Computed values

Formula, Symmetry, System, Theory, Remark, Result
CCC adsorbed on Si-terminated NiSi2(111), -, -, r2SCAN+rVV10//rev-vdW-DF2, the same calculation in rev-vdW-DF2 missed its lab check, formation energy ΔE_f with respect to gaseous CH4 and H2 7.39 eV
2×1-reconstructed Si(100) with each dimer atom terminated by one H, -, "reaction Si-H* + AlCl3 → Si-AlCl2* + HCl (ligand exchange on a hydrogen-ended surface), lateral cell area of 1.18 nm²", r2SCAN+rVV10, -, "d(Al-Si) of the new bond, product 2.41 Å"
scission of AlBrI2* into AlBrI* and I* on γ-TiAl(110) terminated by Al, -, -, harmonic transition-state theory on r2SCAN+rVV10//rev-vdW-DF2, the same calculation in rev-vdW-DF2 missed its lab check on barriers; the saddle is mainly another motion than the bond's breaking; the slab's lower magnetic state isn't used, "log10 k_f(200 °C) in s⁻¹ 11.8; log10 k_f(300 °C) in s⁻¹ 11.9; log10 k_f(400 °C) in s⁻¹ 12.0; lg(k_rev/s⁻¹) at 300 °C, site-normalised, unit coverages 11.5; log10 of the probability of reaction per surface impingement from the gas at 300 °C 0.0"
SiHCl⁺ + H + 2e⁻ channel in electron ionization of gaseous SiH2Cl, -, -, ωB97M-V//ωB97X-D3(BJ), not checked against measurements, thermodynamic threshold (T = 0 K) 11.50 eV
pair of parallel-oriented WSi2N4 septuple layers stacked AbBcBbA BcCaCcB from bottom to top, -, "stacking sequence read from the bottom up, capital letters denote anions", LDA, not checked against measurements, interlayer spacing d (between the facing atomic planes) 3.004 Å; potential step (top vacuum minus bottom vacuum) 138.7 mV; interlayer shear phonon frequency with the layers treated as rigid 14.1 cm^-1; ω_LBM (rigid layers) 23.2 cm^-1; mean on-site electrostatic potential of the top layer with respect to that of the bottom layer 135.1 mV
α-Ga2O3, R-3c, interstitial Ta, DD-RSH-CAM, "a lower state may be missing; spin-orbit coupling matters here, and is left out; less sure for a partly filled d or f shell; the host's gap may be too wide; this method missed its lab check", charge-state transition level (+3/+2) referenced to the VBM 5.67 eV; charge-state transition level (+3/+2) under the CBM 0.23 eV
one tungsten atom on an unsupported 1H-MoSe2 monolayer with two neighbouring columns of selenium removed, -, -, RPBE on r2SCAN+rVV10 geometries, not checked against measurements; leaving the opening costs more; a lower state that displaces an atom of the sheet isn't counted, barrier to cross the sheet from its most stable binding site 0.89 eV
WO3, P2_1/c, P dopant on a W site (PW), r2SCAN, -, Bader charge of the P atom in charge state +3 3.93 e; Bader charge of the P atom in charge state +2 3.89 e; Bader charge of the P atom in charge state -1 3.90 e
"hydroxylated monoclinic ZrO2(-111), with 4.5 bridging OH per nm²", -, "recoil ejection of OH from the surface, kick along the outward normal to the group OH as a whole, which has 2 O-Zr bonds to the surface and whose O lies 0.39 Å below the highest atom, 1.33 nm² cell at 0 K, one trajectory after a recoil of 6.595 eV", r2SCAN molecular dynamics, the fragment may still share charge with the slab where its flight was stopped, change in potential energy ΔU at t = 6.37 fs 0.89 eV; change in potential energy ΔU at t = 13.41 fs 2.19 eV; change in potential energy ΔU at t = 20.04 fs 3.02 eV; change in potential energy ΔU at t = 28.89 fs 3.76 eV; change in potential energy ΔU at t = 39.39 fs 4.23 eV; change in potential energy ΔU at t = 49.89 fs 4.47 eV
"NH3/MoSi2(110) (tetragonal phase, Mo/Si-terminated)", -, -, detailed balance with unit sticking on RPBE//rev-vdW-DF2, the same calculation in rev-vdW-DF2 missed its lab check on binding energies, log10(k_d/s⁻¹) for desorption at 200 °C 8.8; log10(k_d/s⁻¹) for desorption at 300 °C 9.9; log10(k_d/s⁻¹) for desorption at 400 °C 10.7
"P42/nmc-phase ZrO2 with 3.12% Ca cation substitution, charge-compensated by vacancies on 1.56% of O sites, plus uncompensated vacancies on another 3.12% of O sites", -, "0 GPa, Zr31CaO61 quasirandom supercell, single configuration", PBEsol, not checked against measurements, shortest edge length of the pseudo-cubic unit cell 5.073 Å; intermediate pseudocubic lattice constant 5.074 Å; longest pseudocubic lattice parameter 5.159 Å
gas-phase reaction CH3CH(CH3)CH(CH3)CH3 → CH3C(CH3)C(CH3)CH3 + H2, -, -, r2SCAN+rVV10//PBE0-D3(BJ), not checked against measurements, reaction enthalpy Δ_rH at T = 298 K 111.7 kJ/mol
gaseous SnMe(OH)3, -, -, PBE0-D3(BJ), -, "coordination bond length Sn-C, central atom to ligand 2.110 Å; coordination bond length Sn-O, central atom to ligand 1.962 Å; intrinsic atomic orbital (IAO) charge of the central Sn atom 1.72 e; Bader charge of the central Sn atom 2.23 e"
"pseudomorphic Nb on bare TiN(111), ending in Ti", -, -, r2SCAN+rVV10, this method missed its lab check on wetting; the slab's magnetism may be an artefact, "formation energy per atom of monolayer 1 relative to the unstrained bulk metal (negative = wetting) 0.19 eV; ΔE_f (ML 2) per atom vs. unstrained bulk metal 0.05 eV; ΔE_f (ML 3) per atom vs. unstrained bulk metal 0.08 eV; γ(1 ML/substrate) − γ(bare substrate), with μ_metal = E_bulk 0.40 J/m2; adsorption energy per atom of the first monolayer, free-atom reference (positive = exothermic) 6.57 eV"
amorphous In-Ga-Zn oxide (In:Ga:Zn = 3:2:1), -, "Ga atom (bonded to 5 O; to 4 O without the defect; 2.62 Å from the defect) at interstitial H (charge -1; as a hydroxyl; nearest metals Zn at 2.6 Å, Ga at 2.6 Å, In at 2.8 Å, Ga at 2.9 Å and Zn at 3.3 Å)", LAK on r2SCAN geometries, "such values missed their lab check; a learned potential made the glass; metals trap two of the electrons, and in HSE06 such forms are almost never as stable as charge +1; includes a lasting rearrangement of the glass", C_Q (e²qQ/h) of ⁷¹Ga 10.0 MHz
substitutional fluorine impurity (F_O) in amorphous In-Ga-Zn-O of composition In:Ga:Zn = 1:4:1, -, "fluoride-type F with nearest neighbors Ga and Zn at 2.00 and 2.01 Å, defect in the +1 state", r2SCAN, a learned potential made the glass, highest harmonic frequency from a partial Hessian of the defect atoms only 367 cm^-1; Bader effective charge of that F -0.80 e
uncovered (110) face of tungsten, -, "surface W atom (bonded to 10 W, and to Cl and Ti of the adsorbate; level with the adsorbate-free surface's top heavy atom; one of 4 alike) beside reacted TiCl4 (split into Cl2Ti (on W) and 2 × Cl (on W)), adsorbate coverage of 0.88 per nm²", r2SCAN on r2SCAN+rVV10 geometries, other products may be lower, "ground-state QTAIM charge of W -0.03 e; Bader charge on W in the core-hole state, including the charge of the hole -0.61 e; full span of initial-state W 4f7/2 XPS shifts within the set of like atoms (highest − lowest) 0.35 eV"
"perovskite SrTiO3:Sc,F (1 Sc_Ti + 1 F_O per 8 f.u.)", -, "lowest-energy configuration found, zero stress, space group Cm, pseudocubic axes with a ≤ b ≤ c", LDA, the same calculation in PBEsol on the r2SCAN+rVV10 structure missed its lab check, electronic dielectric constant along a 5.64; optical dielectric constant along the b axis 5.94; optical permittivity ε_∞ along c 5.94
"H-covered AlN(10-10) at a coverage of 6.5 H atoms/nm², starting from the clean surface", -, A = 0.93 nm² per surface cell, RPBE//r2SCAN+rVV10, -, "ΔV_vac relative to the unmodified surface, referenced to the bulk-like potential in the slab interior 0.63 eV"
the reaction OCHC(O)O* → OC(O)CO* + H* on Cu(111), -, -, r2SCAN+rVV10//rev-vdW-DF2, not checked against measurements, ΔE of reaction with adsorbates at infinite separation 0.48 eV
O2 molecule at an interstitial site in amorphous InGaZnO with an In:Ga:Zn ratio of 1:2:1, -, "relative to O2 gas with E_F at the conduction band minimum, for a void-adjacent site whose q = 0 configuration is triplet O2 with neither O metal-bound", r2SCAN, "a learned potential made the glass; not checked against measurements, and a related check on crystals missed; without dispersion; one site in one model", E_f (q = 0) 0.39 eV; E_f (q = -1) -0.15 eV
"1,3-dimethylimidazol-2-ylidene adsorbed on Ru(0001), with a quarter layer of O in hcp hollows (2×2)", -, "molecular adsorption, coverage 0.99 nm⁻²", rev-vdW-DF2, not checked against measurements; a bond of the surface opens, "electronic adsorption energy ΔE_ads, exothermic negative -2.52 eV"
α-GaN, -, "interstitial Ru (Ru_i), μ_tot(q = +2) = 0 μB, μ_tot(q = +1) = 1 μB", r2SCAN, one charge is never the lowest (negative U); such values missed their lab check, "E(q = +2, R_eq of q = +1) − E(q = +2, R_eq of q = +2) 0.89 eV; dimensionless Huang–Rhys coupling constant S for the defect relaxing in charge state +2 from its charge +1 geometry 26; effective vibrational quantum ħΩ at charge +2 along the generalized coordinate Q between charge states +2 and +1 31 meV; effective vibrational quantum ħΩ at charge +1 along the generalized coordinate Q between charge states +2 and +1 28 meV; free-to-bound emission linewidth at 0 K (hole capture in charge state +1) 0.44 eV"
polar orthorhombic (Pca21) HfO2 with Zr on 50% of the cation sites, -, "stress-free, one quasi-random Hf16Zr16O64 cell", r2SCAN+rVV10, -, mean Z* of Zr 5.34 e; mean Z* of Hf 5.25 e; mean Z* of O -2.65 e